Task: estimate the r2SCAN+rVV10 result for Ni6SbTe2 in I4mm.
Answer: B0 127 GPa